1. BaCoLa2O12SrTe2 [R3]: DFT-HSE06 hole effective mass (harmonic mean over directions) 5.136 m₀, maximum site-projected spin moment 2.707 μB
2. FeNi2Ta [I4/mmm]: DFT-r2SCAN density of states within about 0.2 eV of the Fermi energy 0.582 states/eV per atom, mean Fermi velocity ⟨v_F⟩ 3.581 10⁵ m/s, spin polarisation of the electronic states near the Fermi level -47.43 %, maximum site-projected spin moment 2.413 μB, total-energy difference E − E_Amm2 -34.08 meV/atom